DFT results

chalcopyrite AgAlSe2, substitutional rhenium on the aluminum site, site fraction 1/8 | DFT-HSE06 | calculated E_gap (HOMO-LUMO) 1.092 eV
Ta5Nb2N7 (P-6m2), V substituting for Nb, 12.5% V | DFT-HSE06 | calculated E_gap (HOMO-LUMO) 0.000 eV
chalcopyrite CdGeAs2, substitutional silicon on the cadmium site, site fraction 1/8 | DFT-PBEsol | calculated E_gap (HOMO-LUMO) 0.000 eV
SrMoF6 (P312), substitutional barium on the strontium site, site fraction 1/6 | DFT-HSE06 | calculated E_gap (HOMO-LUMO) 2.317 eV | net spin magnetization integrated over the cell 12 μ_B | maximum local spin moment 1.268 μ_B
CdHg3SeTe3 (Amm2), neutral selenium vacancy defect, simulation box of 32 atoms | DFT-PBEsol | calculated E_gap (HOMO-LUMO) 0.115 eV
TiAgF6 (P-1), neutral O interstitial, 32-atom cell | DFT-HSE06 | calculated E_gap (HOMO-LUMO) 2.286 eV | net spin magnetization integrated over the cell 4 μ_B | maximum local spin moment 0.701 μ_B
Cd9Al2Zn13O24 (P3), two solute atoms far from each other | DFT-HSE06 | calculated E_gap (HOMO-LUMO) 0.000 eV
In7NiSe8 (P3m1), close pair | DFT-HSE06 | calculated E_gap (HOMO-LUMO) 0.801 eV | net spin magnetization integrated over the cell 4 μ_B | maximum local spin moment 1.554 μ_B
PbSn4S5 (I4), neutral tin-on-sulfur antisite (next to 1 Pb and 5 Sn), simulation box of 30 atoms | HISS (remark: doubtful: the cells may differ in a second way, such as a distortion that only some of them made, so their differences needn't come from the stated change) | calculated E_gap (HOMO-LUMO) 0.104 eV
ordered Sn0.5Si0.125Ge0.375 (Pm), neutral tin vacancy defect (site 8 of 8), simulation box of 32 atoms | DFT-PBEsol | calculated E_gap (HOMO-LUMO) 0.000 eV
Nb2Mn3Ir (P63/mmc), neutral Ir-on-Mn antisite, 36-atom cell | DFT-r2SCAN | calculated E_gap (HOMO-LUMO) 0.000 eV
Ti2Pd2InSb (Fdd2), neutral titanium-on-palladium antisite, simulation box of 24 atoms | DFT-r2SCAN (remark: doubtful: the moment doesn't fit the electron count, so bands are partly filled on this k-mesh) | calculated E_gap (HOMO-LUMO) 0.000 eV